First-principles data

Within r²SCANh, Zn4In2AsPN8 (Pm) (remark: doubtful: it includes the strain energy of another functional's geometry) is found to have an energy of mixing ΔE_mix (reference states: Zn2InPN4 and Zn2InAsN4, both in space group Pmn21) of 4.625 meV atom⁻¹.